First-principles data

Within ωB97M-V//ωB97X-D3(BJ), gaseous BCl2(OSiMe3) (name: dichloro(trimethylsiloxy)borane) is found to have a change in the cation's energy on relaxing from the neutral's geometry of -0.93 eV. Within harmonic transition-state theory on optB88-vdW//rev-vdW-DF2, H atom transfer from adsorbed CH3CHCH to the Si-terminated Mo3Si(110) surface, leaving CH3CCH* (remark: the same calculation in rev-vdW-DF2 missed its lab check on barriers) is found to have a log10 of the forward rate constant in s⁻¹ (200 °C) of 5.7, a log10 of the forward rate constant in s⁻¹ (300 °C) of 7.0, a log10 of the forward rate constant in s⁻¹ (400 °C) of 7.9 and a log10 of the backward rate constant in s⁻¹ (300 °C, per site at unit coverages) of 9.6. A P_Al center in α-Al2O3 (R-3c) (total spin moment of 0 μB in the +2 charge state and 1 μB in the +1 charge state) was studied in HISS (remark: one charge is never the lowest (negative U); such values missed their lab check), where its relaxation energy (charge +2, from the geometry of charge +1) equals 3.14 eV, its Huang Rhys factor (charge +2, from the geometry of charge +1) equals 49, its effective phonon energy (charge +2, along the +2/+1 configuration coordinate) equals 61 meV, its effective phonon energy (charge +1, along the +2/+1 configuration coordinate) equals 44 meV and its emission width at 0 K (hole capture at charge +1) equals 0.79 eV. the fcc Cu(111) / about 15 Å of melt-quenched TaN / fcc Cu(111) junction (the lowest in energy of 3 small samples, listed from the bottom up, close-packed rows parallel, the two leads aligned) was studied in r2SCAN (remark: a learned potential made the glass), where its mean Bader charge of the interlayer's Ta atoms equals 1.77 e and its mean Bader charge of the interlayer's N atoms equals -1.68 e. surface-bound TiI3 on aluminum-terminated Al3Ti(110) was studied in rev-vdW-DF2 (remark: this method missed its lab check), where its adsorption energy (negative if bound) equals -3.04 eV and its formation energy (against Ti(s), HI(g) and H2(g)) equals -5.44 eV. An O atom (bonded to 1 In, 1 Ga and 1 Zn; 3.67 Å from the defect) at an O vacancy (charge 0; the missing O was bonded to 2 In, 1 Ga and 1 Zn; nearest metals Ga at 1.7 Å, In at 2.1 Å, In at 2.4 Å, Zn at 2.7 Å and Zn at 2.9 Å) in amorphous In-Ga-Zn-O (In:Ga:Zn = 2:1:3) was studied in r2SCAN (remark: not checked against measurements; a learned potential made the glass; it may ionize in a larger cell; with the core hole its sign may differ), where its initial-state O 1s binding-energy shift (relative to its element's mean in the defect-free film) equals -0.61 eV and its initial-state O 1s binding-energy shift (relative to the same atom without the defect) equals 0.13 eV. C-for-Se substitution in a suspended 2H Janus WSSe monolayer was studied in dielectric-dependent range-separated hybrid r2SCAN, where its most stable charge with Fermi level in mid gap equals 0.00 e, its highest stable charge equals 0.00 e and its lowest stable charge equals -1 e. Within HSE06, Nb on Si's site in alpha-quartz SiO2 (P3221) (charge 0, spin 1/2, about C2 symmetry, nucleus: Nb with 4 O at 1.89 to 1.90 Å, part of the defect and with the most spin) is found to have a net spin on the atom (in its Voronoi cell) of 0.767 electrons, a net s spin on the atom (in its PAW sphere) of 0.017 electrons, a net p spin on the atom (in its PAW sphere) of 0.003 electrons and a net d spin on the atom (in its PAW sphere) of 0.711 electrons. Within r2SCAN ΔSCF on r2SCAN+rVV10 geometries, a surface Ir atom (bonded to 9 Ir, and to N of the adsorbate; 0.2 Å above the adsorbate-free surface's top heavy atom) beside reacted N2O (split into N2 (on Ir) and O (on Ir)) on clean Ir(111) (coverage 0.98 × 10¹⁴ cm⁻²) (remark: other products may be lower) is found to have a core-level Ir 4f7/2 binding energy (from the Fermi level, calibrated to one measured line) of 60.89 eV, a core-level Ir 4f7/2 binding-energy shift (relative to the substrate's own line) of 0.08 eV, an initial-state part of the Ir 4f7/2 shift (relative to the substrate's own line) of -0.11 eV and a final-state (screening) part of the Ir 4f7/2 shift (relative to the substrate's own line) of 0.19 eV. Within HSE06, Gd- and F-doped o-HfO2 (Pca2₁), Gd on 3.12% of cation sites and F on 1.56% of anion sites (σ = 0, Hf31GdO63F SQS (one configuration), monodomain, direction 1 = longest axis, direction 3 = +P defined from the fluorite structure) (remark: not checked against measurements) is found to have a piezoelectric constant d33 of -1.7 pm/V, a piezoelectric constant d31 of -3.9 pm/V, a piezoelectric constant d32 of -1.5 pm/V, a piezoelectric constant d15 of -3.5 pm/V, a piezoelectric constant d24 of 5.5 pm/V and a piezoelectric constant d33,f of a clamped film (along c) of -3.20 pm/V. magnesium substituting for indium near the interface of amorphous HfO2 on amorphous In2O3 (distance from interface 1 into the amorphous In2O3: 3.0 Å) was studied in TASK (remark: one site in one model; the glass itself may hold the carrier; includes a wider rearrangement of the stack; the same calculation in HSE06 missed its lab check), where its transition level above valence band of amorphous In2O3 (+1/-1) equals 0.84 eV. Within DD-RSH-CAM, a Cl_Se center in orthorhombic GeAsSe (Pnna) is found to have a distance from the Cl atom to its nearest neighbour, Ge (charge +1) of 2.32 Å, a displacement of the Cl atom from the lattice site (charge +1) of 0.28 Å, a distance from the Cl atom to its nearest neighbour, Ge (charge -1) of 2.19 Å and a displacement of the Cl atom from the lattice site (charge -1) of 0.15 Å.